Simulation summary

## Rb₃Tl₃PbO₈ (R-3m, rhombohedral)
r2SCAN meta-GGA results
shortest Pb–O distance: 2.21 Å
shortest Tl–O distance: 2.29 Å
shortest Rb–O distance: 2.87 Å

## CaZr(AsO4)2 (I-4m2)
r2SCAN meta-GGA results
shortest As–O distance: 1.69 Å
shortest Zr–O distance: 2.20 Å
shortest Ca–O distance: 2.28 Å

## Hg₄CdF₁₂ (I4/mmm, tetragonal)
r2SCAN meta-GGA results
shortest Hg–F distance: 2.13 Å
shortest Cd–F distance: 2.37 Å

## Tl₃BiPu₂S₆ (C2/m, monoclinic)
r2SCAN+rVV10 results
shortest Pu–S distance: 2.80 Å
shortest Bi–S distance: 2.83 Å
shortest Tl–S distance: 3.19 Å

## Sc₃HfAl₄ (Pmma, orthorhombic)
r2SCAN meta-GGA results
shortest Sc–Al distance: 2.92 Å
shortest Hf–Al distance: 2.96 Å

## Li4MgPoO6 (C2)
r2SCAN meta-GGA results
shortest Po–O distance: 2.03 Å
shortest Mg–O distance: 2.08 Å
shortest Li–O distance: 2.11 Å

## Ba₁₁Sr₄ (P4₂/mnm, tetragonal)
r2SCAN meta-GGA results
smallest barium–barium separation d_min: 4.02 Å
smallest strontium–strontium separation d_min: 4.15 Å
shortest Ba–Sr distance: 4.30 Å

## NiAgZn₂ (R-3m, rhombohedral)
r2SCAN meta-GGA results
shortest Ni–Zn distance: 2.47 Å
smallest silver–silver separation d_min: 2.76 Å

## C₂H₅O₃Re (P2₁/c, monoclinic)
r2SCAN+rVV10 results
shortest H–C distance: 1.09 Å
shortest Re–O distance: 1.70 Å

## Ba₄TiIr₃O₁₂ (R-3m, rhombohedral)
r2SCAN meta-GGA results
shortest Ti–O distance: 1.98 Å
shortest Ir–O distance: 2.01 Å
shortest Ba–O distance: 2.82 Å

## Mg2IrAg (Fm-3m)
r2SCAN meta-GGA results
shortest Mg–Ag distance: 2.75 Å
shortest Mg–Ir distance: 2.75 Å

## Y₃Bi₂S (P-3m1, trigonal)
r2SCAN+rVV10 results
shortest Y–S distance: 2.87 Å
shortest Y–Bi distance: 3.10 Å

## Na₃CeEr₂S₆ (C2/m, monoclinic)
r2SCAN meta-GGA results
shortest Er–S distance: 2.73 Å
shortest Ce–S distance: 2.84 Å
shortest Na–S distance: 2.86 Å

## ZrTaCr (Imma)
r2SCAN meta-GGA results
smallest chromium–chromium separation d_min: 2.64 Å
shortest Ta–Cr distance: 2.68 Å
shortest Zr–Cr distance: 3.12 Å

## La₂Ni₅Pt₅ (Pmmm, orthorhombic)
r2SCAN meta-GGA results
smallest nickel–nickel separation d_min: 2.55 Å
shortest Ni–Pt distance: 2.56 Å
smallest platinum–platinum separation d_min: 2.69 Å
shortest La–Pt distance: 2.94 Å

## CoAl₃ (C2/m, monoclinic)
r2SCAN meta-GGA results
shortest Co–Al distance: 2.31 Å

## Ca3In2Ga (P-3m1)
r2SCAN meta-GGA results
shortest Ca–Ga distance: 3.24 Å
shortest Ca–In distance: 3.25 Å

## CsCl-type RhIn (Pm-3m)
r2SCAN meta-GGA results
shortest Rh–In distance: 2.77 Å

## C₂H₈CaO₆P₂ (C2/c, monoclinic)
r2SCAN+rVV10 results
shortest H–O distance: 1.00 Å
shortest H–C distance: 1.09 Å
shortest P–O distance: 1.51 Å
shortest Ca–O distance: 2.36 Å

## NaCaB₅O₉ (P2₁/c, monoclinic)
r2SCAN meta-GGA results
shortest B–O distance: 1.34 Å
shortest Na–O distance: 2.33 Å
shortest Ca–O distance: 2.39 Å

## CdInCl3 (Pnma)
r2SCAN+rVV10 results
shortest Cd–Cl distance: 2.55 Å
shortest In–Cl distance: 3.10 Å

## SrOsO₃ (C2/m, monoclinic)
r2SCAN meta-GGA results
shortest Os–O distance: 1.86 Å
shortest Sr–O distance: 2.59 Å

## Hf₅CrRu₄ (Pmma, orthorhombic)
r2SCAN meta-GGA results
shortest Hf–Cr distance: 2.74 Å
shortest Hf–Ru distance: 2.79 Å

## Y₆Fe₂Ge (Immm, orthorhombic)
r2SCAN meta-GGA results
smallest iron–iron separation d_min: 2.16 Å
shortest Y–Fe distance: 2.83 Å
shortest Y–Ge distance: 3.06 Å

## Mn2FeGe (F-43m)
r2SCAN meta-GGA results
shortest Mn–Fe distance: 2.56 Å
shortest Mn–Ge distance: 2.56 Å
smallest manganese–manganese separation d_min: 2.56 Å

## Cu₄MgGa₂Al₂O₄(AsO₄)₄ (P1, triclinic)
r2SCAN meta-GGA results
shortest As–O distance: 1.67 Å
shortest Al–O distance: 1.73 Å
shortest Ga–O distance: 1.79 Å
shortest Cu–O distance: 1.88 Å
shortest Mg–O distance: 2.02 Å

## MoCoNi2 (I-4m2)
r2SCAN meta-GGA results
shortest Co–Ni distance: 2.54 Å
shortest Mo–Co distance: 2.54 Å
shortest Mo–Ni distance: 2.54 Å

## Cs₃GeTe₃ (C2/c, monoclinic)
r2SCAN+rVV10 results
smallest germanium–germanium separation d_min: 2.57 Å
shortest Ge–Te distance: 2.59 Å
shortest Cs–Te distance: 3.68 Å

## C₁₈H₁₂F₄MnN₂O₆ (P-1, triclinic)
r2SCAN+rVV10 results
shortest Mn–O distance: 2.17 Å

## TaNbBeB (Amm2, orthorhombic)
r2SCAN meta-GGA results
shortest Be–B distance: 1.99 Å
shortest Ta–B distance: 2.44 Å
shortest Nb–Be distance: 2.45 Å

## Sr₇Sn₃O₂ (Cmmm, orthorhombic)
r2SCAN meta-GGA results
shortest Sr–O distance: 2.53 Å
shortest Sr–Sn distance: 3.48 Å

## LaIn₂ (Fd-3m, cubic)
r2SCAN meta-GGA results
smallest indium–indium separation d_min: 3.07 Å
shortest La–In distance: 3.60 Å